Ba2CrNbS4O2 in I4/mmm | DFT-LDA (remark: not the ground state; doubtful: it includes the strain energy of another functional's geometry) | mixing enthalpy with respect to Fm$\bar{3}$m Ba$_2$CrNbO$_6$ and Fm$\bar{3}$m Ba$_2$CrNbS$_6$ 74.82 meV/atom